GaAlN2 (P3m1, #156) (P3m1 chemical order, 38% hetero-pairs) was studied in r²SCAN, where its formation enthalpy equals -1.2 eV per atom.
Mo2WGa3O12 (C2/m) was studied in GGA-PBEsol, where its formation enthalpy equals -2.0 eV per atom.
Within HSE, Hf2TaGe2 (P4/mbm, #127) is found to have a formation enthalpy of -0.7 eV per atom.
Within SevenNet-0 (machine-learned potential), TaCu3 (P6_3/mmc, #194) is found to have a formation enthalpy of 0.1 eV per atom.
Ni4In (Imma, #74) was studied in r²SCAN+rVV10, where its formation enthalpy equals 0.0 eV per atom.
SrAuO2 (Cmmm) was studied in GAM, where its formation enthalpy equals -1.2 eV per atom.
Within GGA-PBEsol, Sc6MnZnN2 (R32) is found to have a formation enthalpy of -0.9 eV per atom.
Ag2HgGeSe4 (Pmn2_1, #31) was studied in MACE-MPA-0 (machine-learned potential), where its formation enthalpy equals -0.2 eV per atom.
Within mBEEF, NiAlSn (F-43m, #216) is found to have a formation enthalpy of -0.4 eV per atom.
GeBi2Sb2Te7 (P-3m1) was studied in r²SCAN+rVV10, where its formation enthalpy equals -0.2 eV per atom.
BaSrAgP (F-43m, #216) was studied in PET-MAD-S 1.6 (machine-learned potential), where its formation enthalpy equals -0.8 eV per atom.
Within RPA@r²SCAN, GePtO4 (I4_1md, #109) is found to have a formation enthalpy of -1.2 eV per atom.
Within PET-OMat-S (machine-learned potential), FeNi2Au (R-3m, #166) is found to have a formation enthalpy of 0.1 eV per atom.
Ho4Mn4In7 (I4/mmm, #139) was studied in GGA-PBE, where its formation enthalpy equals -0.2 eV per atom.
SrAg5 (F-43m) was studied in r²SCAN, where its formation enthalpy equals -0.1 eV per atom.
LuNiIn2 (Cmcm, #63) was studied in LDA (remark: doubtful: it includes the strain energy of another functional's geometry), where its formation enthalpy equals -0.5 eV per atom.
Within MACE-MPA-0 (machine-learned potential), HgCdZn5O7 (R3m, #160) is found to have a formation enthalpy of -1.3 eV per atom.
Within r²SCAN+D3(BJ), TiPt3S8 (P-3m1, #164) is found to have a formation enthalpy of -0.8 eV per atom.
Within GGA-PBEsol, MgPb2SSe2 (Cmc2_1, #36) is found to have a formation enthalpy of -0.8 eV per atom.
Within r²SCAN+rVV10, In2PbF4 (I4/mmm, #139) is found to have a formation enthalpy of -2.2 eV per atom.
SmIn2O4Cl (P4/mmm) was studied in GGA-PBEsol, where its formation enthalpy equals -1.8 eV per atom.
Li8Cu (I4/mmm, #139) was studied in PET-OMat-S (machine-learned potential), where its formation enthalpy equals 0.0 eV per atom.
Al5PAs4 (Imm2, #44) was studied in r²SCAN, where its formation enthalpy equals -0.7 eV per atom.
Within vdW-DF2, SnZn2SeS2 (C2/m) (remark: doubtful: it includes the strain energy of another functional's geometry) is found to have a formation enthalpy of -0.5 eV per atom.